{"compound": "ZnBeS2", "space_group": "#122", "method": "r2SCAN", "V/N [A^3/atom]": 16.8}
{"compound": "MnFe3As4", "space_group": "#6", "method": "r2SCAN", "V/N [A^3/atom]": 14.7}